DFT results

- Sc5RuAu4 (P4/mmm): SevenNet-l3i5 (machine-learned potential) volume per atom 19 A^3/atom
- MgFeAlO$_4$ (Imma, orthorhombic), N$_\text{O}$ center (next to 2 Al, 1 Fe and 1 Mg), 1 out of 16: DD-PBE0 computed largest gap near E$_F$ 2.599 eV, computed gap between the highest occupied and lowest unoccupied levels 2.599 eV, total spin magnetic moment of the cell 1 μ_B, highest spin magnetic moment among all atomic sites 4.143 μ_B
- Zr$_3$Pt$_2$PdZn$_3$ (P$\bar{6}$2m, hexagonal), (10$\bar{1}$0) face, 12.4 Å thick film: SOGGA work function φ 4.0 eV
- MgLaIrSi$_2$ (I$\bar{4}$m2, tetragonal), (100) face, 8.2 Å thick film: r2SCAN+rVV10 work function φ 3.7 eV
- LaGa$_6$ (P4/nbm, tetragonal), Ge$_\text{Ga}$ center (5-fold site), 1 out of 24: LDA (remark: doubtful: it includes the strain energy of another functional's geometry) ΔE$_{sub}$ 0.0 eV
- HfZr$_5$Si$_3$ (Amm2, orthorhombic): PET-MAD-S 1.6 (machine-learned potential) bulk modulus B$_0$ 115 GPa
- Ca$_3$Mg$_4$La (P4/mmm, tetragonal), neutral La$_\text{Ca}$ center (site 1 of 2), relative to the pure elements, supercell of 32 atoms: SevenNet-l3i5 (machine-learned potential) defect formation enthalpy ΔH$_f$ -0.1 eV
- CdO (Fm$\bar{3}$m, cubic), S$_\text{O}$ center, 1 out of 16: HSE06 density of states N(E) averaged over approximately E$_F$ ± 0.4 eV 0.011 states/eV per atom
- Zr4RuAlC2 (P-6m2), (11-20) surface, 4.9 Å film: HSE06 density of states N(E) averaged over approximately E$_F$ ± 0.2 eV 0.549 states/eV per atom
- Sc$_2$Ir$_3$Ga (P$\bar{3}$m1, trigonal), Zn$_\text{Ga}$ center, 1 out of 6: HISS density of states N(E) averaged over approximately E$_F$ ± 0.4 eV 0.133 states/eV per atom
- Ge$_3$Si$_2$C (P3m1, trigonal): LDA density of states N(E) averaged over approximately E$_F$ ± 0.4 eV 0.126 states/eV per atom
- FeSi2 (P4/mmm), (101) surface, 4.8 Å film: SG4 density of states N(E) averaged over approximately E$_F$ ± 0.2 eV 0.472 states/eV per atom
- CoNiSi$_4$ (Pmmn, orthorhombic), (100) face, 3.8 Å thick film: PBEsol work function φ 4.7 eV
- ordered In$_{0.875}$Ga$_{0.125}$As$_{0.125}$Sb$_{0.875}$ (P1, triclinic), neutral Va$_\text{In}$ center (site 1 of 7), 48 atoms per supercell: HSE06 (remark: doubtful) total spin magnetic moment of the cell 1 μ_B
- MoFePtNi (I$\bar{4}$m2, tetragonal), (100) face, 5.4 Å thick film: r²SCAN surface energy 2.6 J/m^2
- Pt$_5$PdCu$_4$ (P4/mmm, tetragonal), (101) face, 10.8 Å thick film: EAM (force field) surface energy 2.4 J/m^2
- Hg$_2$Mg$_3$ZnSSe$_5$ (Cm, monoclinic): PET-OMAD-S (machine-learned potential) bulk modulus B$_0$ 50 GPa
- InBi4Te7 (P-3m1), neutral Te vacancy (site 3 of 4), 36-atom cell, from the pure elements: r2SCAN+D3(BJ) defect formation enthalpy ΔH$_f$ 1.8 eV
- MgLu2TiO6 (P21/c): r²SCAN harmonic mean of the directional hole effective masses 1.364 m_0
- LuLi$_2$Ag$_3$ (P$\bar{3}$m1, trigonal): r2SCAN+D3(BJ)+SOC (remark: doubtful: it includes the strain energy of another functional's geometry) formation energy per atom -0.2 eV/atom
- Ni9Sn2Sb (I4/mmm), neutral Ni vacancy (site 3 of 4), 48-atom cell, from the pure elements: HSE06 (remark: doubtful: it includes the strain energy of another functional's geometry) defect formation enthalpy ΔH$_f$ 0.5 eV
- Ta$_3$CrAl$_2$C$_2$ (P3m1, trigonal): HISS density of states N(E) averaged over approximately E$_F$ ± 0.4 eV 0.246 states/eV per atom
- ordered Hf$_{0.5}$Ti$_{0.5}$Ag (P4mm, tetragonal), (110) face, 4.7 Å thick film: r²SCAN density of states N(E) averaged over approximately E$_F$ ± 0.2 eV 1.185 states/eV per atom
- PdInPb (Ima2, orthorhombic): MACE-MPA-0 (machine-learned potential) formation energy per atom -0.3 eV/atom
- CoSnF6 (R-3), (10-10) surface, 6.0 Å film: PBEsol mean nearest-neighbour (NN) spacing 1.948 Å, film thickness (nucleus to nucleus) 6.944 Å, shortest interatomic distance 1.858 Å
- LaRhGe (I4$_1$md, tetragonal): r²SCAN formation energy per atom -1.0 eV/atom
- CaPd$_2$InGa (P4/nmm, tetragonal), (100) face, 8.7 Å thick film: HSEsol (remark: doubtful: it includes the strain energy of another functional's geometry) surface energy 1.0 J/m^2
- Rh$_3$GeBi$_2$ (Cmc2$_1$, orthorhombic), (100) face, 5.8 Å thick film: r2SCAN+SOC density of states N(E) averaged over approximately E$_F$ ± 0.2 eV 0.686 states/eV per atom
- ordered Ge$_{0.4}$Si$_{0.6}$C (P1, triclinic), Ga$_\text{Ge}$ center (next to 1 C), 1 out of 8: HSE06 density of states N(E) averaged over approximately E$_F$ ± 0.4 eV 0.073 states/eV per atom
- VCl$_3$ (P$\bar{3}$1m, trigonal), isolated sheet, 2-layer stack: PBEsol work function φ 5.8 eV
- CdSn3Se4 (R-3m), (10-10) surface, 4.8 Å film: r²SCAN (remark: doubtful: it includes the strain energy of another functional's geometry) surface energy 0.2 J/m^2
- TiCoSi (P$\bar{6}$2m, hexagonal): LDA density of states N(E) averaged over approximately E$_F$ ± 0.4 eV 0.729 states/eV per atom